Calculations on USeO5 (P21/m, #11) with r2SCAN+D3(BJ) yield a directionally averaged hole effective mass (harmonic mean) of 2.442 m₀. Calculations on Y2Cu4AlGa3 intermetallic (Amm2, #38) with PET-OMAD-S (machine-learned potential) yield a G_VRH of 32.45 GPa, a VRH Young's modulus of 87.38 GPa, an ω_max(Γ) of the simulation cell of 322.1 cm-1, a mixing enthalpy with respect to I4/mmm YCu2Ga2 and I4/mmm YCu2Al2 of -2.969 meV per atom, a ν_H of 0.346 and a polycrystalline P-wave velocity of 4.551 km/s. With r2SCAN+D3(BJ)-ATM, we obtain for the (100) surface of Ga4Al2AsSb5 (C2, #5) (6.4 Å thick film) an EA of 4.69 eV. With hybrid DFT (HSE06), we obtain for NaSr2InBr6 (R3) a computed largest E_g near the Fermi energy of 4.277 eV and a computed HOMO-LUMO gap of 4.277 eV. With hybrid DFT (HSE06), we obtain for a substitutional fluorine impurity at the sulfur site (F_S) (next to 1 Mg, 1 Sc and 2 Ti) in MgScTiS4 (magnesium scandium titanium sulfide) (Imma, #74) (12.5% F-doped) a total spin moment per cell of 3 μ_B and a maximum local spin moment of 1.176 μ_B. With r2SCAN+SOC, we obtain for the (100) surface of HfZrMo (I4mm) (8.4 Å film) a DOS near E_F (about ±0.2 eV) of 1.230 states/eV per atom. With hybrid DFT (HSE06), we obtain for the (11-20) surface of LiBaInCl6 (lithium barium indium chloride) (P312, #149) (13.1 Å thick film) a surface energy σ of 0.18 J/m2. Calculations on V8Ga4BC3 (R3m, #160) with MS-B86bl (remark: doubtful: it includes the strain energy of another functional's geometry) yield a ΔE_f of -0.51 eV atom⁻¹. Calculations on the (110) surface of ZnAl3 intermetallic (P4/mmm, #123) (8.0 Å thick film) with DFT (PBEsol) yield a DOS near E_F (about ±0.2 eV) of 0.446 states/eV per atom. Calculations on a sheet of FeNiSe4 (C2/m) (2 layers) with DFT (LDA) yield a DOS near E_F (about ±0.2 eV) of 0.702 states/eV per atom, a spin polarization P close to the Fermi level of -48.54 % and a maximum local spin moment of 1.406 μ_B. With PBEsol+DMFT, we obtain for As substituting for Li in LiNbO2 (P63/mmc) (1 in 8) a highest long-lived on-site d-electron moment in the paramagnetic (PM) phase of 0.048 μ_B and a largest instantaneous d-shell moment m_inst of 1.518 μ_B. Calculations on a sheet of WMo2S6 (Cm) (4 layers) with DFT (LDA) (remark: doubtful) yield an EA of 4.78 eV.